DFT results

Calculations on the band of the bend of OH bonded to Si (mixed with the Si-O stretch of OH bonded to Si; motion of the slab's own bonds; the higher in wavenumber of 2 such; one mode per cell) at the reacting site before the step O-HfCl3* + O → O-HfOCl2* + Cl (earlier: HfCl4 binds at O-H and loses Cl as HCl) on α-cristobalite SiO2(101) with 4.9 single silanols per nm² (1.6 nm² cell) with DFT-PBEsol (remark: such values missed their lab check in r2SCAN+rVV10) yield a vibrational frequency in the harmonic approximation of 982 cm⁻¹.